DFT results

| Crystal | Method | Remark | Result |
|---|---|---|---|
| non-crystalline Hf12.5La9.1Si9.1Ti4.2O65.2 | r2SCAN+rVV10 | a learned potential made the glass; this method failed its lab check; its conductivities tend to be low | 100 K thermal conductivity by the Allen-Feldman (AF) method 0.348 W/m-K; 150 K thermal conductivity by the Allen-Feldman (AF) method 0.471 W/m-K; 200 K thermal conductivity by the Allen-Feldman (AF) method 0.561 W/m-K; 250 K thermal conductivity by the Allen-Feldman (AF) method 0.627 W/m-K; 400 K thermal conductivity by the Allen-Feldman (AF) method 0.736 W/m-K; 500 K thermal conductivity by the Allen-Feldman (AF) method 0.771 W/m-K |
| amorphous Mg70Ga20Zn10 | r²SCAN | a learned potential made the glass | Kubo–Greenwood electrical resistivity at 300 K 68.7 μΩ cm |
| amorphous Al59Ge41 oxide | r2SCAN+rVV10 | a learned potential made the glass | ρ 3.774 g/cm3; elastic modulus (E) 117.135 GPa; mean cationic coordination number ⟨CN⟩ 4.556; bond length (mean) 1.802 Å; per-atom formation energy -2.526 eV per atom |
| non-crystalline Ge10.8Sn10.1In8.6Zn7.9O62.6 | r2SCAN+rVV10 | a learned potential made the glass | specific heat capacity in the harmonic approximation at 500 K 0.494 J g⁻¹ K⁻¹; specific heat capacity in the harmonic approximation at 600 K 0.511 J g⁻¹ K⁻¹ |
| a-SiO2–TiO2 (88 mol% SiO2, 12 mol% TiO2) | r2SCAN+rVV10 | a learned potential made the glass; the cells have voids; this method failed its lab check; its conductivities tend to be low | 600 K thermal conductivity by the Allen-Feldman (AF) method 1.09 W/m-K |
| non-crystalline Si22.9P8.9O68.2 | r2SCAN+rVV10 | a learned potential made the glass | ρ 2.35 g/cm3 |
| non-crystalline germanium-antimony-tellurium-selenium (44 at.% Ge, 25 at.% Sb, 18 at.% Te and 13 at.% Se) | r2SCAN with HSE06's shift | a learned potential made the glass; this method failed a lab check: Tauc gap, between like materials | theoretical Tauc gap 0.406 eV |
| non-crystalline silicon-antimony-tellurium-selenium (8 at.% Si, 59 at.% Sb, 28 at.% Te and 5 at.% Se) | r2SCAN+rVV10 | a learned potential made the glass; this method failed its lab check; its conductivities tend to be low | 600 K thermal conductivity by the Allen-Feldman (AF) method 0.148 W/m-K |
| non-crystalline molybdenum-boron-phosphorus (54 at.% Mo, 40 at.% B and 6 at.% P) | r²SCAN | a learned potential made the glass | ρ 8.18 g/cm3 |
| amorphous Ta33W31Ba19Ti17 oxide | r2SCAN+rVV10 | a learned potential made the glass | specific heat capacity in the harmonic approximation at 500 K 0.383 J g⁻¹ K⁻¹; specific heat capacity in the harmonic approximation at 600 K 0.397 J g⁻¹ K⁻¹ |
| non-crystalline Ta16.8Si13.7O69.5 | r2SCAN+rVV10 | a learned potential made the glass | ρ 5.23 g/cm3 |
| non-crystalline Hf22.3Ti6.5La5.5O65.8 | r2SCAN+rVV10 | a learned potential made the glass | ρ 7.88 g/cm3 |